DFT-r2SCAN gives cubic Mo$_{3}$Co$_{3}$C (space group Fd-3m) a N_4d(E$_{F}$) of Mo in states/(eV·Mo atom) of 0.89, a N_3d(E$_{F}$) of Co in states/(eV·Co atom) of 1.03 and a N_2p(E$_{F}$) of C in states/(eV·C atom) of 0.17.